{"compound": "Hg2Mg3SSe4", "space_group": "R3m", "method": "PET-MAD-S 1.6 (machine-learned potential)", "elastic constant C44 [GPa]": 14.09, "Poisson's ratio (Hill average)": 0.355, "longitudinal speed of sound in a polycrystal [km/s]": 3.688, "transverse speed of sound in a polycrystal [km/s]": 1.746, "elastic Debye temperature [K]": 195.0}
{"compound": "orthorhombic NaGaSe2", "space_group": "Ibam, orthorhombic", "method": "LDA", "calculated smallest direct gap [eV]": 1.612}